Calculated properties

DFT-r2SCAN predicts that interstitial oxygen in low-density amorphous InGaZnO$_4$ (5.24 g/cm³) (at a site where it rests at charge 0 as a peroxide ion, with O bonded to Ga at 1.99 Å, In at 2.21 Å, and O bonded to Zn at 2.07 Å, In at 2.25 Å, Zn at 2.29 Å, Fermi level at the conduction band minimum, against ½O2) (remark: a learned potential made the glass; not checked against measurements, and a related check on crystals missed; one site in one model) has a formation energy of the defect in the 0 charge state of 0.63 eV. r²SCAN+rVV10 predicts that the reaction BH3(g) → BH2* + H* (dissociative adsorption) at the two atoms of one dimer (bare Si and bare Si) on clean Si$_{0.75}$Ge$_{0.25}$(001)-(2×1) (2.41 nm² surface cell) (remark: one random arrangement of the alloy) has a zero-point vibrational energy (ZPVE) correction to the barrier height, measured from the adsorbed state of -0.05 eV, a zero-point energy correction to the transition-state energy relative to the separated reactants of 0.06 eV, a ΔZPE_ads before reaction of 0.10 eV and a zero-point correction to ΔE$_{rxn}$, from the separated reactants to the product of 0.07 eV. r²SCAN+rVV10 gives the band of the N-C stretch of CH3 bonded to N (mixed with the C-C stretch of CH3 bonded to C; skeletal bend at Si bonded to four N; the lower in wavenumber of 2 such; one mode per cell) at the reacting site after the step Hf(NEtMe)4 → Hf(NEtMe)3* + NEtMe* on bare (0001) facet of β-phase Si$_3$N$_4$ (cell area 1.5 nm²) (remark: the product may have lower forms) an average length of the stretching bonds of 1.496 Å, a Cartesian interatomic force constant along the bond of 15.1 eV/Å² and a contrib. of named motion to band of 33 %. HSE06 on r²SCAN geometries predicts that an O atom (bonded to 2 In and 1 Zn; to 2 In, 1 Ga and 1 Zn without the defect; 3.82 Å from the defect) at interstitial H (charge -1; as H on metal; nearest metals Zn at 1.5 Å, In at 2.0 Å, In at 3.3 Å, Zn at 3.6 Å and In at 3.7 Å) in a-InGaZnO (In:Ga:Zn = 1:1:2) (remark: such values missed their lab check; a learned potential made the glass; usually not the lowest form at this charge; includes a lasting rearrangement of the glass) has a C_Q (e²qQ/h) of ¹⁷O of 3.91 MHz.